Calculated properties

formula; space group; functional; volume [Å³/atom]
BCo2Fe2; P4/nmm; DFT (r2SCAN); 9.9